{"formula": "pair of neutral S and Se atoms in vacuum", "case": "lowest electronic state found, classical scattering by the repulsive part of the potential, by centre-of-mass energy", "xc": "scalar-relativistic r²SCAN", "remark": "not checked against measurements", "transport cross-section σtr at E = 100 eV [Å²]": 3.66, "transport cross-section σtr at E = 300 eV [Å²]": 2.12, "transport cross-section σtr at E = 1000 eV [Å²]": 1.05, "transport cross-section σtr at E = 3000 eV [Å²]": 0.500}
{"formula": "an isolated pair of neutral Ru and In atoms", "case": "lowest electronic state found, classical scattering by the repulsive part of the potential, by centre-of-mass energy", "xc": "scalar-relativistic r²SCAN", "remark": "not checked against measurements", "transport cross-section σtr at E = 100 eV [Å²]": 5.20, "transport cross-section σtr at E = 300 eV [Å²]": 3.32, "transport cross-section σtr at E = 1000 eV [Å²]": 1.87, "transport cross-section σtr at E = 3000 eV [Å²]": 1.03}
{"formula": "isolated neutral Te–Te atom pair", "case": "lowest electronic state found, classical scattering by the repulsive part of the potential, by centre-of-mass energy", "xc": "scalar-relativistic MP2", "remark": "not checked against measurements", "transport cross-section σtr at E = 100 eV [Å²]": 5.92, "transport cross-section σtr at E = 300 eV [Å²]": 3.79}
{"formula": "pair of neutral Li and Re atoms in vacuum", "case": "lowest electronic state found, classical scattering by the repulsive part of the potential, by centre-of-mass energy", "xc": "scalar-relativistic CCSD(T)", "remark": "not checked against measurements", "transport cross-section σtr at E = 100 eV [Å²]": 2.08, "transport cross-section σtr at E = 300 eV [Å²]": 1.14, "transport cross-section σtr at E = 1000 eV [Å²]": 0.519, "transport cross-section σtr at E = 3000 eV [Å²]": 0.220}
{"formula": "an isolated pair of neutral Cs and La atoms", "case": "lowest electronic state found, classical scattering by the repulsive part of the potential, by centre-of-mass energy", "xc": "scalar-relativistic MP2", "remark": "not checked against measurements; less sure, as one determinant describes the pair poorly", "transport cross-section σtr at E = 100 eV [Å²]": 7.00, "transport cross-section σtr at E = 300 eV [Å²]": 4.20}
{"formula": "pair of neutral Mg and Ge atoms in vacuum", "case": "lowest electronic state found, classical scattering by the repulsive part of the potential, by centre-of-mass energy", "xc": "scalar-relativistic MP2", "remark": "not checked against measurements", "transport cross-section σtr at E = 100 eV [Å²]": 3.02, "transport cross-section σtr at E = 300 eV [Å²]": 1.76, "transport cross-section σtr at E = 1000 eV [Å²]": 0.863, "transport cross-section σtr at E = 3000 eV [Å²]": 0.395}
{"formula": "pair of neutral F and Br atoms in vacuum", "case": "lowest electronic state found, classical scattering by the repulsive part of the potential, by centre-of-mass energy", "xc": "scalar-relativistic r²SCAN", "remark": "not checked against measurements", "transport cross-section σtr at E = 100 eV [Å²]": 2.61, "transport cross-section σtr at E = 300 eV [Å²]": 1.61, "transport cross-section σtr at E = 1000 eV [Å²]": 0.774, "transport cross-section σtr at E = 3000 eV [Å²]": 0.347}
{"formula": "pair of neutral Tc and Ba atoms in vacuum", "case": "lowest electronic state found, classical scattering by the repulsive part of the potential, by centre-of-mass energy", "xc": "scalar-relativistic CCSD(T)", "remark": "not checked against measurements; less sure, as one determinant describes the pair poorly", "transport cross-section σtr at E = 100 eV [Å²]": 5.36, "transport cross-section σtr at E = 300 eV [Å²]": 3.53, "transport cross-section σtr at E = 1000 eV [Å²]": 1.98, "transport cross-section σtr at E = 3000 eV [Å²]": 1.07}
{"formula": "pair of neutral P and Hg atoms in vacuum", "case": "lowest electronic state found, classical scattering by the repulsive part of the potential, by centre-of-mass energy", "xc": "scalar-relativistic ωB97M-V", "remark": "not checked against measurements", "transport cross-section σtr at E = 100 eV [Å²]": 4.16, "transport cross-section σtr at E = 300 eV [Å²]": 2.61, "transport cross-section σtr at E = 1000 eV [Å²]": 1.40, "transport cross-section σtr at E = 3000 eV [Å²]": 0.707}
{"formula": "pair of neutral Nb and Cd atoms in vacuum", "case": "lowest electronic state found, classical scattering by the repulsive part of the potential, by centre-of-mass energy", "xc": "scalar-relativistic PBE0", "remark": "not checked against measurements", "transport cross-section σtr at E = 100 eV [Å²]": 5.07, "transport cross-section σtr at E = 300 eV [Å²]": 3.19, "transport cross-section σtr at E = 1000 eV [Å²]": 1.82, "transport cross-section σtr at E = 3000 eV [Å²]": 0.982}
{"formula": "pair of neutral In and Tl atoms in vacuum", "case": "lowest electronic state found, classical scattering by the repulsive part of the potential, by centre-of-mass energy", "xc": "scalar-relativistic PBE0", "remark": "not checked against measurements", "transport cross-section σtr at E = 100 eV [Å²]": 5.87, "transport cross-section σtr at E = 300 eV [Å²]": 3.88, "transport cross-section σtr at E = 1000 eV [Å²]": 2.23, "transport cross-section σtr at E = 3000 eV [Å²]": 1.25}
{"formula": "pair of neutral Ne and S atoms in vacuum", "case": "lowest electronic state found, classical scattering by the repulsive part of the potential, by centre-of-mass energy", "xc": "scalar-relativistic CCSD(T)", "remark": "not checked against measurements", "transport cross-section σtr at E = 100 eV [Å²]": 2.22, "transport cross-section σtr at E = 300 eV [Å²]": 1.29, "transport cross-section σtr at E = 1000 eV [Å²]": 0.575, "transport cross-section σtr at E = 3000 eV [Å²]": 0.228}
{"formula": "pair of neutral Pd and Sn atoms in vacuum", "case": "lowest electronic state found, classical scattering by the repulsive part of the potential, by centre-of-mass energy", "xc": "scalar-relativistic CCSD(T)", "remark": "not checked against measurements", "transport cross-section σtr at E = 100 eV [Å²]": 5.33, "transport cross-section σtr at E = 300 eV [Å²]": 3.48, "transport cross-section σtr at E = 1000 eV [Å²]": 1.94}
{"formula": "pair of neutral O and Sn atoms in vacuum", "case": "lowest electronic state found, classical scattering by the repulsive part of the potential, by centre-of-mass energy", "xc": "scalar-relativistic CCSD(T)", "remark": "not checked against measurements", "transport cross-section σtr at E = 100 eV [Å²]": 3.08, "transport cross-section σtr at E = 300 eV [Å²]": 1.80, "transport cross-section σtr at E = 1000 eV [Å²]": 0.891, "transport cross-section σtr at E = 3000 eV [Å²]": 0.405}
{"formula": "pair of neutral C and I atoms in vacuum", "case": "lowest electronic state found, classical scattering by the repulsive part of the potential, by centre-of-mass energy", "xc": "scalar-relativistic LDA", "remark": "not checked against measurements", "transport cross-section σtr at E = 100 eV [Å²]": 3.03, "transport cross-section σtr at E = 300 eV [Å²]": 1.70, "transport cross-section σtr at E = 1000 eV [Å²]": 0.798, "transport cross-section σtr at E = 3000 eV [Å²]": 0.344}
{"formula": "isolated neutral Kr–Kr atom pair", "case": "lowest electronic state found, classical scattering by the repulsive part of the potential, by centre-of-mass energy", "xc": "scalar-relativistic LDA", "remark": "the same calculation in r2SCAN missed its lab check on noble gases' repulsion below 80 eV", "transport cross-section σtr at E = 100 eV [Å²]": 5.07, "transport cross-section σtr at E = 300 eV [Å²]": 2.93, "transport cross-section σtr at E = 1000 eV [Å²]": 1.50, "transport cross-section σtr at E = 3000 eV [Å²]": 0.787}
{"formula": "pair of neutral B and Ba atoms in vacuum", "case": "lowest electronic state found, classical scattering by the repulsive part of the potential, by centre-of-mass energy", "xc": "scalar-relativistic CCSD(T)", "remark": "not checked against measurements", "transport cross-section σtr at E = 100 eV [Å²]": 3.04, "transport cross-section σtr at E = 300 eV [Å²]": 1.63, "transport cross-section σtr at E = 1000 eV [Å²]": 0.739, "transport cross-section σtr at E = 3000 eV [Å²]": 0.310}
{"formula": "pair of neutral C and Si atoms in vacuum", "case": "lowest electronic state found, classical scattering by the repulsive part of the potential, by centre-of-mass energy", "xc": "scalar-relativistic PBE0", "remark": "not checked against measurements", "transport cross-section σtr at E = 100 eV [Å²]": 1.80, "transport cross-section σtr at E = 300 eV [Å²]": 0.897, "transport cross-section σtr at E = 1000 eV [Å²]": 0.374, "transport cross-section σtr at E = 3000 eV [Å²]": 0.135}
{"formula": "pair of neutral Ni and Ru atoms in vacuum", "case": "lowest electronic state found, classical scattering by the repulsive part of the potential, by centre-of-mass energy", "xc": "scalar-relativistic LDA", "remark": "not checked against measurements", "transport cross-section σtr at E = 100 eV [Å²]": 3.69, "transport cross-section σtr at E = 300 eV [Å²]": 2.40, "transport cross-section σtr at E = 1000 eV [Å²]": 1.37, "transport cross-section σtr at E = 3000 eV [Å²]": 0.750}
{"formula": "pair of neutral Cl and Re atoms in vacuum", "case": "lowest electronic state found, classical scattering by the repulsive part of the potential, by centre-of-mass energy", "xc": "scalar-relativistic CCSD(T)", "remark": "not checked against measurements", "transport cross-section σtr at E = 100 eV [Å²]": 4.10, "transport cross-section σtr at E = 300 eV [Å²]": 2.57, "transport cross-section σtr at E = 1000 eV [Å²]": 1.38, "transport cross-section σtr at E = 3000 eV [Å²]": 0.712}
{"formula": "pair of neutral Ta and Tl atoms in vacuum", "case": "lowest electronic state found, classical scattering by the repulsive part of the potential, by centre-of-mass energy", "xc": "scalar-relativistic ωB97M-V", "remark": "not checked against measurements", "transport cross-section σtr at E = 100 eV [Å²]": 5.87, "transport cross-section σtr at E = 300 eV [Å²]": 3.82, "transport cross-section σtr at E = 1000 eV [Å²]": 2.26, "transport cross-section σtr at E = 3000 eV [Å²]": 1.32}
{"formula": "pair of neutral Ni and Cu atoms in vacuum", "case": "lowest electronic state found, classical scattering by the repulsive part of the potential, by centre-of-mass energy", "xc": "scalar-relativistic MP2", "remark": "not checked against measurements; less sure, as one determinant describes the pair poorly", "transport cross-section σtr at E = 100 eV [Å²]": 3.36}
{"formula": "an isolated pair of neutral B and Cs atoms", "case": "lowest electronic state found, classical scattering by the repulsive part of the potential, by centre-of-mass energy", "xc": "scalar-relativistic r²SCAN", "remark": "not checked against measurements; the basis may hold a barely bound electron too tightly", "transport cross-section σtr at E = 1000 eV [Å²]": 0.740, "transport cross-section σtr at E = 3000 eV [Å²]": 0.308}
{"formula": "pair of neutral Sc and Zn atoms in vacuum", "case": "lowest electronic state found, classical scattering by the repulsive part of the potential, by centre-of-mass energy", "xc": "scalar-relativistic PBE0", "remark": "not checked against measurements", "transport cross-section σtr at E = 100 eV [Å²]": 3.46, "transport cross-section σtr at E = 300 eV [Å²]": 2.02, "transport cross-section σtr at E = 1000 eV [Å²]": 1.04, "transport cross-section σtr at E = 3000 eV [Å²]": 0.532}